Q: What does PBEsol give for KLi3H8N4 (I-4)?
A: The energy of formation is -0.53 eV per atom.

Q: What does optB88-vdW give for ordered Sn0.5Ge0.5O (Cmc21)?
A: The energy of formation is -1.29 eV per atom.

Q: What does LDA give for Bi4NO4I (C2/m)?
A: The energy of formation is -0.71 eV per atom.

Q: What does LDA give for Fe3AlH (Pm-3m)?
A: The energy of formation is -0.25 eV per atom.

Q: What does PBE give for Au2Ga2SeTe3 (Fmm2) (remark: doubtful: it includes the strain energy of another functional's geometry)?
A: The energy of formation is 0.05 eV per atom.

Task: estimate the PBE result for CsLiNb2S6 (R32) (remark: doubtful: it includes the strain energy of another functional's geometry).
Answer: energy of formation -0.86 eV per atom

Q: What does LDA give for CdIn2Se2Te2 (Ama2) (remark: doubtful: it includes the strain energy of another functional's geometry)?
A: The energy of formation is -0.35 eV per atom.

Q: What does r2SCAN give for AuFeMn2O6 (R3) (remark: doubtful: it includes the strain energy of another functional's geometry)?
A: The energy of formation is -1.43 eV per atom.

Q: What does PBE give for SnWO5 (Pm) (remark: doubtful: it includes the strain energy of another functional's geometry)?
A: The energy of formation is -1.72 eV per atom.

Q: What does r2SCAN give for cobalt aluminide (P213) (remark: doubtful: it includes the strain energy of another functional's geometry)?
A: The energy of formation is -0.35 eV per atom.
Experiment gives CoAl (CsCl type, Pm-3m) a formation enthalpy of -26.4 kcal/mol.

Q: What does PBEsol give for Ta2NbC3 (P3)?
A: The energy of formation is -0.14 eV per atom.

Q: What does MACE-MPA-0 (machine-learned potential) give for WAl3N4 (P-6m2)?
A: The energy of formation is -0.81 eV per atom.

Q: What does MACE-MPA-0 (machine-learned potential) give for GaAl2P2As (Imm2)?
A: The energy of formation is -0.52 eV per atom.

Q: What does r2SCAN give for ordered InP0.6As0.4 (R3m) (remark: doubtful: it includes the strain energy of another functional's geometry)?
A: The energy of formation is -0.37 eV per atom.

Task: estimate the LDA result for TlAs (Pm-3m).
Answer: energy of formation 0.28 eV per atom

Q: What does PBE give for RuNbO4 (Cmmm) (remark: doubtful: it includes the strain energy of another functional's geometry)?
A: The energy of formation is -1.74 eV per atom.

Task: estimate the PBE+D3(BJ) result for HfZr2SnTe8 (Cm).
Answer: energy of formation -0.66 eV per atom

Q: What does r2SCAN give for ZrHfCN (Cm)?
A: The energy of formation is -1.62 eV per atom.

Task: estimate the LAK result for TaTi3Si4 (Pmmm) (remark: doubtful: it includes the strain energy of another functional's geometry).
Answer: energy of formation -0.36 eV per atom

Q: What does r2SCAN+rVV10 give for ordered Ge0.5Si0.5P (P3m1)?
A: The energy of formation is -0.06 eV per atom.

Q: What does PBE give for Cd2In2O5 (P63/mmc)?
A: The energy of formation is -1.27 eV per atom.

Q: What does rVV10 give for BiSbAs2O8 (Pm)?
A: The energy of formation is -1.37 eV per atom.

Task: estimate the PBE result for Tl4AgScH8 (Cmmm).
Answer: energy of formation 0.34 eV per atom

Task: estimate the SevenNet-l3i5+D3(BJ) (machine-learned potential) result for AlB3N4 (P-6m2).
Answer: energy of formation -0.61 eV per atom